First-principles data

We ran rev-vdW-DF2 on the Al_{Si} defect in orthorhombic silicon(IV) selenide (space group #72) (under +1% of biaxial strain in the (100) plane, 12.5% Al) and found that its unit cell dimension a is 5.827 Å, its cell length b is 9.511 Å, its lattice parameter c is 5.953 Å, its mean distance between the dopant and its 4 nearest neighbours is 2.412 Å and its lattice volume change on a per-atom basis is -1.914 %.
When the Sr_{Rb} defect in rubidium bromide (space group #71) (under +3% of biaxial strain in the (110) plane, 12.5% Sr) is calculated with PBE, the unit cell dimension a is 4.868 Å, the cell length b is 5.112 Å, the lattice parameter c is 7.229 Å, the mean distance between the dopant and its 6 nearest neighbours is 3.165 Å and the lattice volume change on a per-atom basis is 0.365 %.
In experiments on ZnGa2O4 (Fd-3m), a = 8.34 Å (H1_1 (spinel type), diffraction) and the density is 6.1544 g/cm³. When spinel ZnGa2O4 (space group Fd-3m) is calculated with PBE, the unit cell dimension a is 8.448 Å, the density ρ is 5.923 g cm⁻³, the mean nearest-neighbor separation is 2.004 Å and the average distance d_avg from Ga to the 6 nearest atoms is 2.019 Å.
We ran r2SCAN on WTi3C4 (space group #166) and found that its unit cell dimension a is 3.060 Å and its lattice parameter c is 30.09 Å.
When Li substituting for Zn (site 3 of 3) in Mg2Zn3O5 (space group Cm) (1 in 9) is calculated with r2SCAN, the unit cell dimension a is 5.567 Å, the cell length b is 3.214 Å, the lattice parameter c is 13.23 Å, the mean distance between the dopant and its 4 nearest neighbours is 1.996 Å and the lattice volume change on a per-atom basis is -0.985 %.
We ran PBE on Cs substituting for Ba in Ba2NbTiO6 (space group P4/mmm) (1 in 6) and found that its unit cell dimension a is 4.114 Å, its lattice parameter c is 8.160 Å, its mean distance between the dopant and its 12 nearest neighbours is 2.959 Å and its lattice volume change on a per-atom basis is 1.296 %.
When Ta substituting for Mo (site 1 of 2) in Nb2W3Mo2 (space group Fmm2) (25% Ta) is calculated with PBE, the unit cell dimension a is 3.209 Å, the cell length b is 4.541 Å, the lattice parameter c is 32.08 Å, the mean distance between the dopant and its 8 nearest neighbours is 2.784 Å and the lattice volume change on a per-atom basis is 0.909 %.
We ran PBE on Hg4ZnTe5 (space group Cm) and found that its unit cell dimension a is 8.035 Å, its cell length b is 4.641 Å and its lattice parameter c is 19.17 Å.
When BiNbTe4 (space group #31) is calculated with PBEsol, the unit cell dimension a is 3.782 Å, the cell length b is 7.529 Å, the lattice parameter c is 12.75 Å, the density ρ is 7.431 g cm⁻³, the mean nearest-neighbor separation is 2.810 Å and the shortest interatomic contact is 2.692 Å.
We ran PBE+D3(BJ) on Cl substituting for Se (site 1 of 2) in 3R-MoSe2 (space group R3m) (under -0.75% of biaxial strain in the (0001) plane, 12.5% Cl) and found that its unit cell dimension a is 3.259 Å, its lattice parameter c is 19.09 Å, its mean distance between the dopant and its 3 nearest neighbours is 2.485 Å and its lattice volume change on a per-atom basis is 0.094 %.
We ran PBEsol on HfSn2GeO8 (space group #71) and found that its unit cell dimension a is 6.276 Å, its cell length b is 6.634 Å and its lattice parameter c is 6.682 Å.
We ran r2SCAN on the Al_{Si} defect (site 2 of 2) in LaSi2NbO8 (space group #119) (1 in 8) and found that its unit cell dimension a is 6.858 Å, its lattice parameter c is 6.076 Å, its mean distance between the dopant and its 4 nearest neighbours is 1.793 Å and its lattice volume change on a per-atom basis is 0.410 %.